We ran MS2 on cubic Co8Fe4Ge3Si [Pm-3m] (remark: doubtful: it includes the strain energy of another functional's geometry) and found that its energy of mixing from FeCo2Ge and FeCo2Si in the Fm-3m structure is 1.400 meV/atom.